Task: estimate the r²SCAN result for NbHf2B6 (No. 191).
Answer: mean Bader charge (Hf) 1.69 e, mean Bader charge (Nb) 1.38 e and mean Bader charge (B) -0.79 e

Task: estimate the r²SCAN result for Cu5Pd6Si (No. 65).
Answer: mean Bader charge (Pd) -0.34 e, mean Bader charge (Cu) 0.23 e and mean Bader charge (Si) 0.86 e

Task: estimate the r²SCAN result for TcO5S (No. 15).
Answer: mean Bader charge (Tc) 2.21 e, mean Bader charge (S) 4.12 e and mean Bader charge (O) -1.27 e

Q: What does r²SCAN give for Al4Zn2La (No. 65)?
A: The mean Bader charge (La) is 1.41 e, the mean Bader charge (Zn) is -1.23 e and the mean Bader charge (Al) is 0.26 e.

Task: estimate the r²SCAN result for TiNb6Mo2 (C2/m).
Answer: mean Bader charge (Ti) 1.06 e, mean Bader charge (Nb) 0.11 e and mean Bader charge (Mo) -0.87 e

Q: What does r²SCAN+rVV10 give for HgNa4Se3 (No. 9)?
A: The mean Bader charge (Na) is 0.84 e, the mean Bader charge (Hg) is 0.25 e and the mean Bader charge (Se) is -1.20 e.

Q: What does r²SCAN give for potassium triniobate (KNb3O8) (No. 63)?
A: The mean Bader charge (K) is 0.89 e, the mean Bader charge (Nb) is 2.82 e and the mean Bader charge (O) is -1.17 e.

Task: estimate the r²SCAN result for Pd4CuAl3 (P4/mmm).
Answer: mean Bader charge (Pd) -1.45 e, mean Bader charge (Cu) 0.16 e and mean Bader charge (Al) 1.87 e

Task: estimate the r²SCAN+rVV10 result for KPd2Bi2 (C2/m).
Answer: mean Bader charge (K) 0.77 e, mean Bader charge (Pd) -0.50 e and mean Bader charge (Bi) 0.12 e

Q: What does r²SCAN give for GaNiMn2C (No. 123)?
A: The mean Bader charge (Mn) is 0.76 e, the mean Bader charge (Ni) is 0.12 e, the mean Bader charge (Ga) is -0.21 e and the mean Bader charge (C) is -1.42 e.

Task: estimate the r²SCAN result for FeCrSi2 (No. 4).
Answer: mean Bader charge (Cr) 0.50 e, mean Bader charge (Fe) -0.27 e and mean Bader charge (Si) -0.11 e

Task: estimate the r²SCAN+rVV10 result for ThAgNaBr6 (No. 102).
Answer: mean Bader charge (Na) 0.87 e, mean Bader charge (Ag) 0.57 e, mean Bader charge (Th) 2.47 e and mean Bader charge (Br) -0.65 e

Q: What does r²SCAN give for Sn2IrTi6 (No. 189)?
A: The mean Bader charge (Ti) is 1.05 e, the mean Bader charge (Ir) is -2.80 e and the mean Bader charge (Sn) is -1.75 e.

Q: What does r²SCAN+rVV10 give for C24H26N4Ni2O16 (P-1)?
A: The mean Bader charge (N) is -1.02 e, the mean Bader charge (H) is 0.36 e, the mean Bader charge (Ni) is 1.33 e, the mean Bader charge (C) is 0.46 e and the mean Bader charge (O) is -1.17 e.

Task: estimate the r²SCAN result for SnInPd4 (No. 12).
Answer: mean Bader charge (Pd) -0.38 e, mean Bader charge (In) 0.78 e and mean Bader charge (Sn) 0.73 e

Q: What does r²SCAN give for NpEuP2 (No. 166)?
A: The mean Bader charge (Eu) is 1.50 e, the mean Bader charge (Np) is 1.70 e and the mean Bader charge (P) is -1.60 e.